## SrVSbO6 (P-31c, trigonal)
DFT (r2SCAN) results
E(VB) − E(VB−1): 0.00 eV

## InBO2 (P41)
DFT (r2SCAN) results
E(VB) − E(VB−1): 0.35 eV

## Na2(OH)Cl (P2_1/m, monoclinic)
DFT (r2SCAN) results
E(VB) − E(VB−1): 0.04 eV

## Tl3Ga9O2S13 (P-6, hexagonal)
DFT (r2SCAN) results
E(VB) − E(VB−1): 0.12 eV

## Cs2PbGeO4 (Pmmn, orthorhombic)
DFT (r2SCAN) results
E(VB) − E(VB−1): 0.00 eV

## sodium triborate (Pna2_1, orthorhombic)
DFT (r2SCAN) results
E(VB) − E(VB−1): 0.00 eV

## Rb2HgPo (Fm-3m)
r²SCAN+rVV10 results
E(VB) − E(VB−1): 0.22 eV

## Ba3PbZr2O9 (P-3m1, trigonal)
DFT (r2SCAN) results
E(VB) − E(VB−1): 0.00 eV

## Hg2As3Br (C2/c, monoclinic)
r²SCAN+rVV10 results
E(VB) − E(VB−1): 0.00 eV

## SrTbCuTe3 (Cmcm)
r²SCAN+rVV10 results
E(VB) − E(VB−1): 0.00 eV

## Ag2PtCl2F4 (C2/m)
DFT (r2SCAN) results
E(VB) − E(VB−1): 0.18 eV

## KBiP2S7 (P21/c)
r²SCAN+rVV10 results
E(VB) − E(VB−1): 0.00 eV

## CsAgZnS2 (Cmme)
r²SCAN+rVV10 results
E(VB) − E(VB−1): 0.32 eV

## ZnAlF5 (C2/c, monoclinic)
DFT (r2SCAN) results
E(VB) − E(VB−1): 0.00 eV

## NaLi2AsS4 (I-42m, tetragonal)
DFT (r2SCAN) results
E(VB) − E(VB−1): 0.04 eV

## Li2NiO3 (C2/m)
r²SCAN+U results
E(VB) − E(VB−1): 0.11 eV

## C4H12ClP (P6_3mc, hexagonal)
r²SCAN+rVV10 results
E(VB) − E(VB−1): 0.00 eV

## InGaTeSe (P3m1, trigonal)
r²SCAN+rVV10 results
E(VB) − E(VB−1): 0.23 eV

## C12H17KO (P21)
r²SCAN+rVV10 results
E(VB) − E(VB−1): 0.24 eV

## Hg2Br3F (C2/m, monoclinic)
r²SCAN+rVV10 results
E(VB) − E(VB−1): 0.01 eV

## Rb4Au2SbP (Amm2, orthorhombic)
r²SCAN+rVV10 results
E(VB) − E(VB−1): 0.68 eV

## HgInSeCl (P3m1, trigonal)
r²SCAN+rVV10 results
E(VB) − E(VB−1): 1.91 eV

## C7H8N2O8 (P-1, triclinic)
r²SCAN+rVV10 results
E(VB) − E(VB−1): 0.00 eV

## CsLiHgS2 (Cmme, orthorhombic)
r²SCAN+rVV10 results
E(VB) − E(VB−1): 0.00 eV